* orthorhombic ordered Sn0.75Ge0.25Te0.625Se0.375 [Immm, #71]: optB88-vdW (remark: doubtful: it includes the strain energy of another functional's geometry) energy of mixing ΔE_mix (reference states: Sn3GeTe4 and Sn3GeSe4, both in space group P4/mmm) 12.56 meV atom⁻¹